ZnO (space group #186), wurtzite phase, sheared on the (0001) plane in the [1-100] direction under 8 GPa constant confining pressure, remaining stresses relaxed, stress and strain measured from the hydrostatically compressed state by r²SCAN (remark: not checked against measurements) => theoretical shear strength at the first true-stress peak 6.09 GPa, engineering shear strain γm corresponding to the stress maximum 31.5 %
4H-SiC, Si–Ti complex (Si_C–Ti_Si), 4H polytype, charge +1, spin 1/2, on the quasi-cubic site of C and the quasi-cubic site of Si, about C3v symmetry, nucleus: Ti with 4 C at 1.97 to 2.16 Å and 4 Si at 2.49 to 2.57 Å, part of the defect, 2.49 Å from the atom with the most spin by PBEsol on HSE06 geometries (remark: transition-metal guests' couplings missed their lab check; much of the isotropic part may be the PAW potential's error; the orbital term is left out, and may be large) => ⁴⁷Ti isotropic hyperfine coupling constant 3.14 MHz